At the LDA level, orthorhombic Ti2AgAu5 (space group Cmmm, no. 65) (remark: doubtful: it includes the strain energy of another functional's geometry) shows a mixing enthalpy with respect to I4/mmm TiAu3 and I4/mmm TiAg3 of -32.73 meV/atom.